At the r2SCAN+U level, langasite-type NbFe3Ba3Si2O14 (remark: without scattering by spins) shows a κ_L along a at 300 K (BTE, r2SCAN+U) of 1.70 W/(m·K), a lattice contribution to the thermal conductivity along b at 300 K (Peierls–Boltzmann equation, r2SCAN with a Hubbard U correction) of 1.70 W/(m·K), a c-axis lattice thermal conductivity at 300 K from the Boltzmann transport equation with r2SCAN+U of 2.70 W/(m·K), a largest eigenvalue of κ_lat (r2SCAN+U, phonon BTE, T = 300 K) of 2.70 W/(m·K) and an average κ_L at 300 K without isotope scattering (r2SCAN+U, phonon BTE) of 2.04 W/(m·K).